Calculated properties

BaMgPt2Zn (#119) was studied in DFT-r2SCAN, where its ρ(300 K) equals 18 micro-ohm cm.
Within DFT-HSE06, RbCa4P2As (P4/mmm) is found to have a heat of formation of -1.0 eV per atom.